Calculated properties

monoclinic Li4Ca2MgSi2N6 (space group C2/m, No. 12) was studied in derived from diffusion Monte Carlo on cohesion (with LDA's fixed nodes) and from the RPA on formation and cohesion (on r2SCAN's orbitals), where its shortfall of the RPA's cohesive energy equals 0.18 eV per atom.